DFT results

Q: What does HSE06 on r²SCAN+rVV10 geometries give for a free-standing (001) film of 6 cation layers cut from polar orthorhombic (Pca21) Hf0.5Zr0.5O2 (polar axis c, Hf and Zr in alternate planes, with 1 H2O taken up on each face per 26 Å² cell, faces named by its polarization as cut) (remark: not checked against measurements)?
A: The relative energy of the parent bulk polymorph, referenced to bulk monoclinic P21/c is 67.1 meV per cation.

Task: estimate the rev-vdW-DF2 result for solid C12H27B (SMILES CC(C)(C)B(C(C)(C)C)C(C)(C)C) (molecular crystal, space group P63) (remark: this method missed its lab check on differences between like compounds).
Answer: ΔZPVE (solid → vapor) -0.3 kJ mol⁻¹

Q: What does PBE0-D3(BJ)//ωB97X-D3(BJ) give for the gas-phase dissociative ionization e⁻ + GeCl4(NMe3) → GeCl4⁺ + NMe3 + 2 e⁻ (remark: not checked against measurements)?
A: The 0 K thermochemical limit for the reaction is 11.38 eV.

Task: estimate the ωB97M-V//ωB97X-D3(BJ) result for the dissociation of WFCl5 into WFCl4 and Cl in the gas phase (remark: not checked against measurements).
Answer: BDE at 0 K 1.99 eV

Q: What does B2GP-PLYP-D3(BJ)//ωB97X-D3(BJ) give for the process Nb(O)H3(g) + e⁻ → NbH3(g) + O⁺(g) + 2e⁻ (remark: not checked against measurements; a structure keeps a stray imaginary mode)?
A: The 0 K thermochemical limit for the reaction is 21.85 eV.

Task: estimate the DFT-r2SCAN result for SnLuLi (P63mc).
Answer: lattice constant a 9.231 Å and cell length c 7.096 Å

Q: What does HISS give for N on O's site in amorphous In-Ga-Zn oxide (In:Ga:Zn = 5:1:6) (at an O site originally bonded to Zn at 1.99 Å, In at 2.05 Å, Zn at 2.12 Å, In at 2.31 Å) (remark: a learned potential made the glass; not checked against measurements, and a related check on crystals missed; one site in one model)?
A: The charge-state transition level (-/+) under the CBM is 1.07 eV and the charge-state transition level (-/+) referenced to the VBM is 2.03 eV.

Q: What does DFT-HSE06 give for a H_i center in cubic GaP (charge 0, spin 1/2, about C3v symmetry, nucleus: Ga with 4 P at 2.35 to 2.38 Å and 1 H at 2.53 Å, 3.9 Å from the atom with the most spin, mean of 3 alike) (remark: this charge is never the stable one; the isotropic part lacks core polarization)?
A: The ⁶⁹Ga A-tensor eigenvalue of least magnitude is 233 MHz, the ⁶⁹Ga A-tensor eigenvalue of intermediate magnitude is 233 MHz and the largest-magnitude principal value of the ⁶⁹Ga hyperfine tensor is 258 MHz.

Q: What does DFT-PBEsol give for N_1 on Mo(110) (remark: the same calculation in r2SCAN+rVV10 missed its lab check on barriers)?
A: The ΔE_hop, easy direction is 0.793 eV.

Task: estimate the r²SCAN on HSE06 geometries result for a Si_N center in beta-Si3N4 (charge +2, spin 1/2, on the N site with 3 Si at a mean 1.73 Å, about C1 symmetry, nucleus: Si with 3 N at 1.69 to 1.72 Å and 1 Si at 2.21 Å, 2.21 Å from the atom with the most spin) (remark: the isotropic part lacks core polarization).
Answer: isotropic part of the ²⁹Si hyperfine tensor -18.3 MHz and ²⁹Si anisotropic HFCC A_aniso (A∥ = A_iso + 2A_aniso) -3.77 MHz

Task: estimate the B3LYP-D4/C-PCM result for the first intermediate in the aqueous cleavage of the Si-Si bond of SiH2(OH)-SiH2SiH3 (a cluster model of silicon) by HF2⁻ (3 further explicit waters, etchant at 1 mol/L, associative path; at this point: adduct).
Answer: interatomic distance r(Si-Si) for the bond to the departing group 2.359 Å, new Si–F bond length 1.777 Å and angle between the newly formed bond and the leaving-group bond 89 degrees

Task: estimate the LAK ΔSCF on r²SCAN geometries result for a Zn atom (neighbours O at 1.93, 2.00, 2.02, 2.07 and 2.48 Å; nearest metal Zn at 2.98 Å) in amorphous In-Ga-Zn oxide (In:Ga:Zn = 4:2:3) (defect-free, quenched sample 5) (remark: not checked against measurements; a learned potential made the glass).
Answer: Zn 2p binding energy relative to the average for zinc in the defect-free film -0.08 eV

Task: estimate the r²SCAN + Boltzmann transport with a constant relaxation time result for AlNi2Lu2 (Immm) (r²SCAN geometry, a < b < c setting) (remark: this method missed its lab check on Hall coefficients for a constant mean free path; so anisotropic that a polycrystal's value can lie far from the mean).
Answer: ordinary RH at 295 K (H ∥ a, low-field limit, negative if electron-like) -3.15 ×10⁻¹⁰ m³/C, ordinary low-field Hall coefficient RH for B ∥ b at 295 K (negative for electrons) 2.63 ×10⁻¹⁰ m³/C, RH (ordinary, B → 0, B ∥ c, T = 295 K, negative if electron-like) 2.28 ×10⁻¹⁰ m³/C and directionally averaged low-field Hall coefficient R0 at T = 295 K 0.587 ×10⁻¹⁰ m³/C

Q: What does DFT-HSE06 give for an Ag_Si center in 4H-SiC (at the h site of Si, total magnetic moment 1 μ_B for q = -2 and 0 μ_B for q = -3, metastable configuration for q = -3) (remark: such values missed their lab check)?
A: The Franck–Condon energy EFC in final charge state -2, from the ground-state geometry of initial charge state -3 is 0.26 eV, the HR factor, q = -2, starting at the q = -3 geometry is 3.5, the effective harmonic phonon energy of the q = -2 potential energy curve in the -2/-3 configuration coordinate diagram is 63 meV, the Franck–Condon energy EFC in final charge state -3, from the ground-state geometry of initial charge state -2 is 0.27 eV, the HR factor, q = -3, starting at the q = -2 geometry is 3.5 and the effective harmonic phonon energy of the q = -3 potential energy curve in the -2/-3 configuration coordinate diagram is 66 meV.

Task: estimate the RPBE on rescaled r²SCAN cells result for am-Ta39Al14N47 (ISPIN = 1) (remark: not checked against measurements; a learned potential made the glass).
Answer: specific mass 10.70 g/cm^3

Task: estimate the r²SCAN ΔSCF on r²SCAN+rVV10 geometries result for a C atom (in C9H17HfN2; bonded to 3 H and N; one of 4 alike) of the adsorbed product of the step Si-H* + HfCp(NMe2)3 → Si-Hf(C5H5)(NMe2)2* + HNMe2 on Si(100)-(2×1) with the dangling bond of every dimer atom saturated by one H (surface coverage 0.85 nm⁻²) (remark: not checked against measurements; the product may have lower forms).
Answer: C 1s core-level shift (CLS) from the C site with 3 H and one N as bonded neighbors in gas-phase Hf(C5H5)(NMe2)3 -0.04 eV, ΔBE_initial(C 1s) vs. C bonded to 3 H and N in HfCp(NMe2)3(g) 0.98 eV and final-state (relaxation) contribution to the C 1s binding-energy shift vs C bound to 3 H and one N in gaseous CpHf(NMe2)3 -1.02 eV

Q: What does HSE06-D3//r²SCAN+rVV10 give for adsorption structure of HF on bare, non-hydroxylated α-Al2O3(0001) (coverage 0.73 per nm², reacted: split into F (on Al) and H (on O), 1 F-H bond opened) (remark: not checked against measurements)?
A: The adsorption energy of the reacted state relative to the gas-phase molecule (negative if exothermic) is -2.35 eV.

Task: estimate the DFT (LDA) result for Er-doped wurtzite GaN with Er on 33.3% of cation sites (zero external stress, random alloy modelled by one Ga32Er16N48 SQS) (remark: not checked against measurements).
Answer: longitudinal acoustic velocity along c (open circuit) 5.72 km s⁻¹

Task: estimate the ωB97X-D3(BJ) result for gaseous Cr(CO)6⁺ (doublet, cation of: hexacarbonylchromium).
Answer: energy of zero-point vibrations 1.343 eV

Task: estimate the vdW-DF2 result for Cl2 on bare CoSi2(111) terminated by a Si-Co-Si trilayer (coverage 0.91 per nm², reacted: split into 2 × Cl (on Co and Si), 1 Cl-Cl bond opened) (remark: may include a relaxation of the slab itself).
Answer: shortest Cl-Si bond length between adsorbate and surface 2.13 Å

Q: What does DFT-r2SCAN give for P substituting for Al at the coincidence interface of RuAl(110) with Si-terminated 3C-SiC(111) (one solute atom per 1.64 nm², matched at 13:20 surface cells, rotated by 16.1°, SiC strained by 0.8% and -1.3%) (remark: not checked against measurements; an idealized interface, with no sites tried inside the SiC; the host has moments that may be an artifact; includes a transfer of charge that parted faces wouldn't have)?
A: The E_seg at the SiC fracture surface vs. a bulk RuAl substitutional site (negative = bound) is 1.25 eV.

Q: What does ωB97M-V//ωB97X-D3(BJ) give for the gas-phase dissociative electron attachment e⁻ + tBu-amd → (CH3)3CNCNC(CH3)3⁻ (as loosely held pieces) + CH3 (parent molecule: the neutral radical of the N,N'-di-tert-butylacetamidinato ligand) (remark: not checked against measurements)?
A: The 0 K thermochemical limit for the reaction is 0.94 eV.

Q: What does r²SCAN-D4//ωB97X-D3(BJ) give for the gas-phase dissociative ionization e⁻ + AlH2(NEtMe) → AlH2 + NEtMe⁺ (rearranged) + 2 e⁻ (remark: not checked against measurements)?
A: The 0 K thermochemical limit for the reaction is 9.10 eV.

Q: What does DFT-r2SCAN give for substitutional N at the O site in a-InGaZnO with In:Ga:Zn = 2:1:1 (q = 0, d(N–Ga) = 1.92 Å, d(N–In) = 2.08, 2.15 Å) (remark: a learned potential made the glass)?
A: The Bader charge on that N atom is -1.12 e.